Formula	Space group	Case	Method	Remark	Result	experimental value
monoclinic Pb₃Sn₃S₃Te₂Se	Cm	-	PBEsol	doubtful	shear modulus (Hill average) 27.32 GPa; Young's modulus (Hill average) 68.66 GPa; Poisson's ratio (Hill average) 0.257; longitudinal speed of sound in a polycrystal 3.433 km/s; transverse speed of sound in a polycrystal 1.964 km/s; elastic Debye temperature 215.2 K	-
hexagonal BaAl₂P₂	P6₃/mmc	Ge_P defect, 25% Ge-doped	PBE	-	lattice constant a 4.036 Å; mean distance from the doped site to its 3 nearest neighbours 2.492 Å; change in volume per atom 3.123 %	-
CuPt-ordered InGaSb₂	-	-	PBEsol	-	energy of formation -0.09 eV/atom	-
tetragonal LaMn₂Ge₂ (101) surface	I4/mmm	7.5 Å thin film	PBEsol	-	density of states within about 0.2 eV of the Fermi level 0.783 states/eV per atom; spin polarisation near the Fermi level -8.17 %; largest spin moment on one atom 2.829 μB	-
HfSn₂	-	slab cut parallel to the (0001) plane, about 13 Å thick, with gallium in place of the outermost tin	PBEsol	-	density of states within about 0.2 eV of the Fermi level 0.514 states/eV per atom	-
trigonal Fe₂Ni (0001) surface	P3̄m1	7.2 Å thin film	PBEsol	-	mean distance to the nearest neighbour 2.346 Å; distance between the film's outermost nuclei 6.199 Å; shortest distance between two atoms 2.299 Å	-
orthorhombic CdZnSiO₄	Imma	-	r²SCAN	-	volume 10.8 Å³/atom	-
rhombohedral GeBi₂Se₄	R3m	-	rev-vdW-DF2	-	volume 27.3 Å³/atom	-
Y2ScAlN4	R3m	-	HSE06	-	calculated widest gap near the Fermi level 1.199 eV; calculated gap between filled and empty levels 1.199 eV	-
Pd	-	slab cut parallel to the (111) plane, about 11 Å thick, with cobalt in place of the outermost palladium	PBEsol	-	net moment 0.99 μB/atom	-
thortveitite (Sc2Si2O7)	C2/m	In substituting for Sc, 1 in 6	PBEsol	doubtful: it includes the strain energy of another functional's geometry	substitution energy 5.31 eV	-
TaMoS2Se2	P-6m2	P substituting for S, 1 in 8	LDA	-	density of states within about 0.4 eV of the Fermi level 0.415 states/eV per atom	-
Si3C2Ge	C2221	(110) surface, 4.5 Å film	PW91	-	ionization energy 4.24 eV	-
Ti2SiGe	P2/m	Sb substituting for Ge, under +1.5% of biaxial strain in the (001) plane (on the ordered crystal's own axes), 1 in 6	PBEsol	-	lattice constant a 2.866 Å; lattice constant b 3.828 Å; lattice constant c 5.711 Å; mean distance from the doped site to its 12 nearest neighbours 2.887 Å; change in volume per atom 1.590 %	-
Al2SbAs	P-4m2	neutral Sb vacancy, 32-atom cell, from the pure elements	PBE	-	defect formation energy 2.90 eV	-
β-Sn	I41/amd	-	PBE	-	lattice constant a 5.924 Å; lattice constant c 3.224 Å; density 6.969 g/cm³; mean distance to the nearest neighbour 3.070 Å; shortest distance between two atoms 3.070 Å	a = 5.832, c = 3.182 Å (tetragonal, powder, 298 K, X-ray diffraction), density = 7.3 g/cm³ (white tin (β, body-centred tetragonal))